{"compound": "SbBO3", "space_group": "Cc", "method": "r²SCAN, of the electrons alone, at long wavelengths", "refraction index": 1.777, "n_max − n_min": 0.184}
{"compound": "CsNbB2O6", "space_group": "Pmn21", "method": "r²SCAN, of the electrons alone, at long wavelengths", "refraction index": 1.798, "n_max − n_min": 0.075}
{"compound": "Na6MgCl8", "space_group": "Fm-3m", "method": "r²SCAN, of the electrons alone, at long wavelengths", "refraction index": 1.550, "n_max − n_min": 0.000}
{"compound": "CuAlTe2", "space_group": "I-42d", "observed": "refractive index 3.3 (chalcopyrite)", "method": "r²SCAN, of the electrons alone", "refraction index": 2.930, "n_max − n_min": 0.005}
{"compound": "LiLuO2", "space_group": "Pnma", "method": "r²SCAN, of the electrons alone", "refraction index": 1.897, "n_max − n_min": 0.113}
{"compound": "Li2O2", "space_group": "P-1", "method": "r²SCAN, of the electrons alone, at long wavelengths", "refraction index": 1.653, "n_max − n_min": 0.302}
{"compound": "Rb2Sr2W3O12", "space_group": "R-3", "method": "r²SCAN, of the electrons alone, at long wavelengths", "refraction index": 2.159, "n_max − n_min": 0.080}
{"compound": "double perovskite Ca2ScSbO6", "method": "r²SCAN, of the electrons alone, at long wavelengths", "refraction index": 1.972, "n_max − n_min": 0.013}
{"compound": "RbHClF", "space_group": "Pmn21", "method": "r²SCAN, of the electrons alone, at long wavelengths", "refraction index": 1.446, "n_max − n_min": 0.028}
{"compound": "ZrO2", "space_group": "Pnma", "observed": "ZrO2 (phase not stated): refractive index 2.2 (mean index), size of the birefringence 0.07", "method": "r²SCAN, of the electrons alone, at long wavelengths", "refraction index": 2.165, "n_max − n_min": 0.083}
{"compound": "RbMg2GaF6", "space_group": "R3m", "method": "r²SCAN, of the electrons alone, at long wavelengths", "refraction index": 1.614, "n_max − n_min": 0.008}
{"compound": "defect chalcopyrite CdAl2Se4", "method": "r²SCAN, of the electrons alone, at long wavelengths", "refraction index": 2.352, "n_max − n_min": 0.023}